Calculated properties

According to r2SCAN meta-GGA, AuCu3-type YSn3 in Pm-3m has a shear modulus of 14.2 GPa and a Young's modulus of 40 GPa.
According to r²SCAN+rVV10, In2Po2Te in Imm2 has a shear modulus of 13 GPa and a Young's modulus of 32 GPa.
According to r²SCAN+U, Mg3CoO4 in Pm-3m has a shear modulus of 120 GPa and a Young's modulus of 293 GPa.
At the GGA-PBE level, ZrSiO in P4/nmm shows a shear modulus of 110 GPa and a Young's modulus of 272 GPa.
At the r2SCAN meta-GGA level, Mo2NH in Imma shows a shear modulus of 127 GPa and a Young's modulus of 334 GPa.
At the r2SCAN meta-GGA level, TaBe2 in P6/mmm shows a shear modulus of 150 GPa and a Young's modulus of 352 GPa.
According to r2SCAN meta-GGA, orthorhombic CsAgCl2 has a shear modulus of 8 GPa and a Young's modulus of 21 GPa.
At the r2SCAN meta-GGA level, Li2W2P3Cl in P63/mmc shows a shear modulus of 53.1 GPa and a Young's modulus of 134 GPa.
According to r2SCAN meta-GGA, Gd2Au in Pnma has a shear modulus of 21 GPa and a Young's modulus of 57 GPa.
According to r²SCAN+U, NiAl(BO3)2 in P-1 has a shear modulus of 118 GPa and a Young's modulus of 292 GPa.
According to GGA-PBE, LiAlB4 in Immm has a shear modulus of 112 GPa and a Young's modulus of 273 GPa.
According to r2SCAN meta-GGA, Al3BO6 in P-1 has a shear modulus of 160 GPa and a Young's modulus of 386 GPa.
According to r²SCAN+rVV10, RbWMo2S3 in Pm has a shear modulus of 23 GPa and a Young's modulus of 59 GPa.
At the r2SCAN meta-GGA level, NaWN2 in P63/mmc shows a shear modulus of 96 GPa and a Young's modulus of 243 GPa.
According to r2SCAN meta-GGA, Gd2B3C2 in Cmmm has a shear modulus of 66 GPa and a Young's modulus of 172 GPa.
At the r²SCAN+rVV10 level, KAuO2 in Cmcm shows a shear modulus of 18 GPa and a Young's modulus of 46 GPa.
According to r²SCAN+rVV10, Ag2AuGaF6 in P21/c has a shear modulus of 15 GPa and a Young's modulus of 41 GPa.
At the GGA-PBE level, LiMgPtSn in F-43m shows a shear modulus of 39 GPa and a Young's modulus of 101 GPa.
At the GGA-PBE level, TiOs3 in Pm-3m shows a shear modulus of 128.7 GPa and a Young's modulus of 339 GPa.
At the r2SCAN meta-GGA level, ZrB in Cmcm shows a shear modulus of 130 GPa and a Young's modulus of 312 GPa.
According to GGA-PBE, D022-TiGa3 in I4/mmm has a shear modulus of 73 GPa and a Young's modulus of 177 GPa.
At the r²SCAN+rVV10 level, orthorhombic BaI2 shows a shear modulus of 10 GPa and a Young's modulus of 25 GPa.
According to r²SCAN+rVV10, HfTi2N3Cl3 in Aea2 has a shear modulus of 22 GPa and a Young's modulus of 58 GPa.
According to r²SCAN+rVV10, K35F39 in P2/m (no spin) has a shear modulus of 9.4 GPa and a Young's modulus of 24.6 GPa.
According to r2SCAN meta-GGA, NbNi3 in Pmmn has a shear modulus of 84 GPa and a Young's modulus of 225 GPa.
According to r²SCAN+U, MnAs2O6 in P-31m has a shear modulus of 76.1 GPa and a Young's modulus of 196 GPa.
At the r²SCAN+rVV10 level, Bi2O3 in P213 shows a shear modulus of 24 GPa and a Young's modulus of 60 GPa. In experiments on Bi2O3 (β (tetragonal)), the Young's modulus is 90 GPa (490 nm film on fused quartz, (021) oriented, nanoindentation).
According to r2SCAN meta-GGA, PbSnS2 in Pmc21 has a shear modulus of 17.9 GPa and a Young's modulus of 45 GPa.
At the r2SCAN meta-GGA level, Ti5MoSb2 in P-4m2 shows a shear modulus of 52 GPa and a Young's modulus of 138 GPa.
At the r2SCAN meta-GGA level, hexagonal LiIO3 shows a shear modulus of 23.9 GPa and a Young's modulus of 59 GPa. In the lab, it shows a shear modulus of 22.53 GPa (hexagonal, 298 K, Hill average of single-crystal elastic constants) and a Young's modulus of 55 GPa.
At the r2SCAN meta-GGA level, Sc3Au4Ga2 in Amm2 shows a shear modulus of 45 GPa and a Young's modulus of 120 GPa.
According to r2SCAN meta-GGA, WF3 in R-3c has a shear modulus of 15 GPa and a Young's modulus of 38 GPa.